First-principles data

- C₂₆H₂₄CoN₂O₁₂ (P-1): DFT-HSE06 calculated band gap 3.47 eV
- Sr₈Zn₂In (C2/m): DFT-r2SCAN calculated band gap 0.00 eV
- P₅N₅Br₁₀ (P-1): DFT-HSE06 calculated band gap 4.59 eV
- K3Li2IO6 (C2/m): DFT-HSE06 calculated band gap 3.92 eV
- RbZnVF₆ (Imma): DFT-HSE06 calculated band gap 3.69 eV
- KMn2PdBr8 (P-1): DFT-HSE06 calculated band gap 1.30 eV
- C₁₀H₁₂Br₄N₂Pb (C2/m): DFT-HSE06 calculated band gap 1.25 eV
- Rb₃La₂YO₆ (C2/m): DFT-HSE06 calculated band gap 4.84 eV
- AgInTeSe (I2₁2₁2₁): DFT-HSE06 calculated band gap 0.95 eV
- MgCuAu₃ (C2/c): DFT-HSE06 calculated band gap 0.00 eV
- Cs₂Sc₂PaSe₆ (C2/m): DFT-HSE06 calculated band gap 1.83 eV
- C24H30Cd2N2O10 (P-1): DFT-HSE06 calculated band gap 5.34 eV
- FrLa(SeO4)2 (P-3): DFT-HSE06 calculated band gap 6.15 eV
- BaYCuSeS₂ (Cmcm): DFT-HSE06 calculated band gap 1.98 eV
- Hf₄PdCu (P4/mmm): DFT-r2SCAN calculated band gap 0.00 eV
- KEuZnS₃ (Cmcm): DFT-HSE06 calculated band gap 1.02 eV
- BaAu₂VSe₄ (I222): DFT-HSE06 calculated band gap 0.47 eV
- NaCeMgBr₆ (P-31c): DFT-HSE06 calculated band gap 4.83 eV
- TlRhF₆ (C2/m): r²SCAN+rVV10 calculated band gap 1.16 eV
- SiSeBr (P2/m): r²SCAN+rVV10 calculated band gap 2.24 eV
- C₈H₈O₅ (P-1): DFT-HSE06 calculated band gap 4.68 eV
- Rb₂NaPuOF₅ (I4mm): DFT-HSE06 calculated band gap 3.67 eV
- LaNiAs (I41md): DFT-HSE06 calculated band gap 0.00 eV
- PbSnS₂ (Pmc2₁): r²SCAN+rVV10 calculated band gap 0.99 eV [experimental value: PbSnS2 (Pnma): optical gap = 1.05 eV]